DFT results

Formula & Space group & Functional & Result \\
\hline
Pd2V5Ti & P-4m2 & r2SCAN & imaginary part of the interband dielectric function at 3 eV 15; imaginary part of the interband dielectric function at 5 eV 9.1 \\
Ni4CaP2 & P42/mnm & r2SCAN & Ca-3d N(EF) per eV per Ca atom 0.28; Ni-3d N(EF) per eV per Ni atom 0.74; P-3p N(EF) per eV per P atom 0.44 \\
1T-zirconium ditelluride & - & r2SCAN+rVV10 & real part of the dielectric constant at a wavelength of 633 nm -2.2; imaginary relative permittivity (2nk) at 633 nm 8.7 \\
FeHfMgSc & P4mm & r2SCAN & Sc-3d N(EF) per eV per Sc atom 0.52; Hf-5d N(EF) per eV per Hf atom 0.47; Fe-3d N(EF) per eV per Fe atom 0.27 \\
Pd2LaSiH & Cmcm & HSE06 & calculated electronic band gap 0.00 eV \\
Zn2BiSbO6 & R3 & r2SCAN & elastic stiffness constant C15 18.3 GPa \\
V4O3F9 & P1 & r2SCAN+U & CBM effective mass 6.80 mₑ \\
HfZrTiNi3PdAs4 & Pm & r2SCAN & 3d orbital population per Ni atom (occupied states) 8.9; Ni 3d-band center vs. EF (occupied states) -2.22 eV; 4d orbital population per Pd atom (occupied states) 9.1; Pd 4d-band center vs. EF (occupied states) -4.20 eV; 4s orbital population per As atom (occupied states) 1.6; As 4s-band center vs. EF (occupied states) -12.20 eV \\
IrY2Ge2 & C2/m & r2SCAN & perceptual lightness L* 72; a* coordinate in CIELAB color space 1; b* coordinate in CIELAB colour space 1; colour coordinate C* (CIELAB) 1 \\
Ti3Ru2 & P4/mmm & r2SCAN & ΔEf -0.66 eV atom⁻¹ \\
C7H16N6O3 & P-1 & r2SCAN+rVV10 shifted to the HSE06 gap & long-wavelength refractive index 1.72; ε_inf 2.96; n at 589 nm 1.76; long-wavelength refractive-index anisotropy 0.383; birefringence (λ = 589 nm) 0.447; Abbe number 21 \\
InZrSc2O & P4/mmm & r2SCAN & Zr NQCC (absolute value) 4.93 MHz; frequency of the uppermost Zr NQR line 1.48 MHz; EFG tensor eigenvalue Vzz for In 3.63 ×10²¹ V/m²; EFG asymmetry parameter η at the In site 0.00; In NQCC (absolute value) 67.8 MHz; frequency of the uppermost In NQR line 11.3 MHz \\